r2SCAN+rVV10 run on β-Si₃N₄(0001) slab capped with 6.0 NH₂/nm² and 6.0 NH/nm², etch step (*N)2(*NH)SiH + HF(g) + H2O(g) → (*N)2(*NH)SiF + H2(g) + H2O(g) (HF replacing H, with H2O as the proton's relay), computational cell spanning 1.50 nm² in the surface plane (remark: charges from the smooth valence density) finished: Bader charge Q_B (reacting Si, TS) = 3.04 e, Bader charge Q_B (reacting F, TS) = -0.83 e, Bader charge Q_B (reacting O, TS) = -1.24 e